DFT results

formula, space group, method, result
2H-vanadium diselenide, -, rVV10, atomic volume 21 Å3/atom
Ta2Co, I4/mcm, PBEsol, electronic density of states near the Fermi level (within about 0.4 eV) 0.912 states/eV per atom